Computed values

rev-vdW-DF2 run on reaction Ni(tmeda)Cl2(g) + 2/7 O2(g) → Ni(s) + 6/7 tmeda(g) + 2/7 HCN(g) + 4/7 CO(g) + 2 HCl(g), tmeda: tetramethylethylenediamine (remark: this method missed its lab check, putting depositions too far uphill) finished: reaction energy without zero-point or thermal corrections = 0.93 eV, Gibbs free energy of reaction at 200 °C and 1 bar partial pressure of each gas = -1.28 eV, Gibbs free energy of reaction at 300 °C and 1 bar partial pressure of each gas = -1.67 eV, Gibbs free energy of reaction at 400 °C and 1 bar partial pressure of each gas = -2.05 eV
r²SCAN+rVV10//rev-vdW-DF2 run on reaction TiI4(g) + 4 SiH3Cl(g) → TiSi2(s) + 2 SiCl2(g) + 6 H2(g) + 2 I2(g) (remark: this method missed its lab check, putting depositions too far uphill) finished: reaction energy without zero-point or thermal corrections = 6.26 eV, Gibbs free energy of reaction at 200 °C and 1 bar partial pressure of each gas = 3.25 eV, Gibbs free energy of reaction at 300 °C and 1 bar partial pressure of each gas = 2.69 eV, Gibbs free energy of reaction at 400 °C and 1 bar partial pressure of each gas = 2.13 eV